DFT results

One impact of a neutral 15 eV He atom on pristine W(100) (incidence ⊥ surface, top-layer W 0.77 Å off the incident axis, another W 1.23 Å off it at depth 1.5 Å, slab T = 0 K, depth from the top host atom (+ below, − above)) was studied in r²SCAN molecular dynamics (remark: one trajectory, not a mean), where its instantaneous slab kinetic energy (t = 16.9 fs) equals 0.55 eV, its instantaneous slab kinetic energy (t = 22.3 fs) equals 0.57 eV, its instantaneous slab kinetic energy (t = 28 fs) equals 0.74 eV, its instantaneous slab kinetic energy (t = 30.5 fs) equals 0.71 eV, its instantaneous slab kinetic energy (t = 35.5 fs) equals 0.65 eV and its instantaneous slab kinetic energy (t = 81.2 fs) equals 0.21 eV.

Within r²SCAN molecular dynamics, one impact of a neutral 50 eV Ar atom on Si(100)-(2×1):H with one H per dimer Si atom (incident along the normal, on a line that passes 1.92 Å from Si 1.2 Å below the top and 0.14 Å from Si 2.5 Å below the top, slab at 0 K, depths below the host's highest atom, negative above it) (remark: one trajectory, not a mean) is found to have an instantaneous slab kinetic energy (t = 27 fs) of 4.69 eV, an instantaneous slab kinetic energy (t = 28.2 fs) of 9.73 eV, an instantaneous slab kinetic energy (t = 122.5 fs) of 3.93 eV, an instantaneous slab kinetic energy (t = 247.9 fs) of 4.00 eV, an instantaneous slab kinetic energy (t = 373.3 fs) of 3.29 eV and an instantaneous slab kinetic energy (t = 498.7 fs) of 2.88 eV.